First-principles data

1. ReVCl6 in P31m: r2SCAN+U+rVV10 density 3.90 g/cm^3, energy above the convex hull of competing phases 24 meV atom⁻¹
2. Al2Zn2Yb in I4/mmm: r²SCAN density 6.47 g/cm^3, energy above the convex hull of competing phases -50 meV atom⁻¹, cohesive energy 2.82 eV per atom, density of states at the Fermi level 0.54 per eV per atom
3. Fe2LiF6 in P42nm: r2SCAN+U density 3.82 g/cm^3, energy above the convex hull of competing phases -11 meV atom⁻¹
4. TlCs2SbCl6 in C2/m: r2SCAN+rVV10 density 3.87 g/cm^3, energy above the convex hull of competing phases 25 meV atom⁻¹, cohesive energy 3.11 eV per atom
5. CdBa3N in P63/mmc: r²SCAN density 4.84 g/cm^3, energy above the convex hull of competing phases -8 meV atom⁻¹, cohesive energy 2.89 eV per atom, density of states at the Fermi level 0.30 per eV per atom
6. CdNa2Se2 in Ibam: r²SCAN density 3.99 g/cm^3, energy above the convex hull of competing phases 35 meV atom⁻¹, cohesive energy 2.71 eV per atom
7. RuCrSr2O6 in R-3: r2SCAN+U density 5.99 g/cm^3, energy above the convex hull of competing phases -59 meV atom⁻¹
8. Ta2Co in Pnma: GGA-PBE density 14.86 g/cm^3, energy above the convex hull of competing phases 180 meV atom⁻¹, cohesive energy 7.17 eV per atom, density of states at the Fermi level 1.01 per eV per atom
9. Ta2CS2 in P3m1: r2SCAN+rVV10 density 9.19 g/cm^3, cohesive energy 7.20 eV per atom, density of states at the Fermi level 0.023 per eV per atom
10. SnI4 in P2/c: r2SCAN+rVV10 density 5.18 g/cm^3, cohesive energy 2.18 eV per atom [experimental value: SnI4 (Pa-3): cohesive energy = 1.91 eV per atom (heats of formation); SnI4 (cubic, Pa-3): density = 4.46 g/cm³]
11. Mn2NiMgF8 in Immm: GGA-PBE density 3.83 g/cm^3, energy above the convex hull of competing phases 43 meV atom⁻¹, cohesive energy 4.41 eV per atom
12. PbNaBrF2 in I4mm: r2SCAN+rVV10 density 5.95 g/cm^3, energy above the convex hull of competing phases 21 meV atom⁻¹, cohesive energy 3.80 eV per atom
13. Li6Ni13Si6O32 in P-1: r2SCAN+U density 4.84 g/cm^3
14. Bi2PtTi2 in P-3m1, no spin: r2SCAN+D4 density 10.27 g/cm^3, density of states at the Fermi level 0.531 per eV per atom
15. Ni3CaO4 in Pm-3n: r2SCAN+U density 5.90 g/cm^3
16. monoclinic EuI2: r2SCAN+rVV10 density 5.64 g/cm^3, energy above the convex hull of competing phases -251 meV atom⁻¹, cohesive energy 3.62 eV per atom [experimental value: density = 5.5 g/cm³ (monoclinic, 298 K)]
17. PtPdNi6 in P4/mmm: GGA-PBE density 11.15 g/cm^3, energy above the convex hull of competing phases 13 meV atom⁻¹, cohesive energy 4.75 eV per atom, density of states at the Fermi level 1.64 per eV per atom
18. ScPdZn in Cmcm: r²SCAN density 7.03 g/cm^3, energy above the convex hull of competing phases -48 meV atom⁻¹, cohesive energy 3.94 eV per atom, density of states at the Fermi level 0.53 per eV per atom
19. Hf9C8 in P-3m1: r²SCAN density 12.59 g/cm^3, cohesive energy 7.97 eV per atom, density of states at the Fermi level 0.34 per eV per atom
20. RuCo2GdB2 in Cmmm: r²SCAN density 9.38 g/cm^3, energy above the convex hull of competing phases 35 meV atom⁻¹, cohesive energy 5.77 eV per atom, density of states at the Fermi level 0.46 per eV per atom
21. NbCuN2 in R-3m: r²SCAN density 6.18 g/cm^3, energy above the convex hull of competing phases 135 meV atom⁻¹, cohesive energy 5.55 eV per atom
22. Tl2O in R-3m: rev-vdW-DF2 density 9.94 g/cm^3, energy above the convex hull of competing phases -85 meV atom⁻¹ [experimental value: density = 10.36 g/cm³ (rhombohedral)]
23. Nd2TeS2 in P-3m1: r²SCAN density 5.47 g/cm^3, energy above the convex hull of competing phases -15 meV atom⁻¹
24. NiZrScC3 in P4/nmm: r²SCAN density 5.72 g/cm^3, energy above the convex hull of competing phases 23 meV atom⁻¹, cohesive energy 6.77 eV per atom, density of states at the Fermi level 0.25 per eV per atom